Computed values

K2CdSbS4H (P-1, #2) / r2SCAN+rVV10 / elastic constant (C11) 49.4 GPa / elastic constant (C12) 11.8 GPa / elastic constant (C13) 12.9 GPa / elastic constant (C22) 37.2 GPa / elastic constant (C23) 14.2 GPa / elastic constant (C33) 44.7 GPa
Al3CuCo2Zr3 (P-62m, #189) / r2SCAN meta-GGA / electrons per atom (filled shells, Al 3p) 2.5 / band centre from the Fermi level (filled shells, Al 3p) -2.94 eV
TiTa8W2 (C2/m) / r2SCAN meta-GGA / mean Bader charge (Ti) 1.07 e / mean Bader charge (Ta) 0.10 e / mean Bader charge (W) -0.95 e
Al2Ni8Mn (C2/m, #12) / r2SCAN meta-GGA / electrons per atom (filled shells, Mn 3d) 5.6 / band centre from the Fermi level (filled shells, Mn 3d) -2.79 eV / electrons per atom (filled shells, Ni 3d) 8.9 / band centre from the Fermi level (filled shells, Ni 3d) -2.12 eV / electrons per atom (filled shells, Al 3p) 2.5 / band centre from the Fermi level (filled shells, Al 3p) -4.37 eV
Ga2Pt2Y (I4/mmm, #139) / r2SCAN meta-GGA / plasma frequency 6.21 eV / rms Fermi velocity 7.46 ×10⁵ m/s / resistivity times mean free path 9.97 ×10⁻¹⁶ Ω m² / lowest plasma frequency 5.23 eV / highest plasma frequency 6.64 eV / resistivity times mean free path along best axis 8.43 ×10⁻¹⁶ Ω m²
VUKO6 (P2_1/c, #14) / HSE06 hybrid DFT / theoretical band gap 3.88 eV
Sc3InB4 (Pmmm) / r2SCAN meta-GGA / unscreened plasma energy of free electrons 4.05 eV / least unscreened plasma energy over polarisations 3.44 eV / lowest plasmon 17.84 eV / sunlight absorbed by an opaque piece 51 % / daylight through a 10 nm film 32 % / width of hyperbolic range 0.00 eV
Ti5Mn4Ag (P4/mmm) / r2SCAN meta-GGA / volume 14.3 Å³ per atom
V5GaSi2 (I4/mcm) / r2SCAN meta-GGA / volume 13.3 Å³ per atom
AlBa6Sb2 (P-62m, #189) / r2SCAN+rVV10 / plasma frequency 1.32 eV / rms Fermi velocity 2.17 ×10⁵ m/s / resistivity times mean free path 69.3 ×10⁻¹⁶ Ω m² / spin polarisation of current 49 %
Pd2BaGe2 (P4/nmm, #129) / r2SCAN meta-GGA / width of hyperbolic range 0.00 eV / mean interband ε2 from 800 to 2500 nm 36
Mg2CrTaN4 (P2/m) / r2SCAN meta-GGA / elastic constant (C44) 136 GPa / elastic constant (C55) 142 GPa / elastic constant (C66) 180 GPa / elastic constant (C15) -3.7 GPa / elastic constant (C25) -13.9 GPa / elastic constant (C35) -6.9 GPa